SnSi4C5 (space group P3m1, trigonal), neutral V(Si) defect (site 3 of 4), 30-atom simulation cell, with respect to the elemental phases
functional: BLYP
remark: doubtful: it includes the strain energy of another functional's geometry
E_f: 6.54 eV

B2 RuAl (space group Pm-3m), neutral Ru vacancy, 32-atom cell, Al-rich
functional: r2SCAN
E_f: 0.24 eV

Cd2SeS (space group Pmn21), (100) surface, 6.4 Å film
functional: r2SCAN
E_vac − E_VBM: 6.00 eV

wurtzite GaAs (space group P63mc), (11-20) surface, 8.0 Å film
functional: vdW-DF-C09
CBM depth below vacuum: 3.71 eV
experiment: GaAs (cubic, F-43m): electron affinity 4.07 eV